Simulation summary

compound  space group  method  result
orthorhombic Na4AuPb  Fmmm  DFT-r2SCAN  formation energy -0.3 eV per atom
rhombohedral Li2Ga3  R-3m  DFT-r2SCAN  volume 16 Å³ per atom